DFT-PBEsol predicts that α-Sr₂VO₄ has a magnetic moment of 0.12 Bohr magnetons per atom.
BEEF-vdW predicts that CuBi₂O₆ [C2] has a magnetic moment of 0.00 Bohr magnetons per atom.
SCAN gives BaCrPO6 [P312] a magnetic moment of 0.11 Bohr magnetons per atom.
MGGAC predicts that FeSnAl [I4mm] has a magnetic moment of 0.33 Bohr magnetons per atom.